{"compound": "Co3O4", "space_group": "Fd-3m", "method": "BLYP", "remark": "in its own antiferromagnetic order", "magnetic moment per atom [μB per atom]": 0.00}
{"compound": "SrGa₂S₄", "space_group": "Fddd", "method": "DFT (PBE)", "volume per atom [Å3/atom]": 24.3}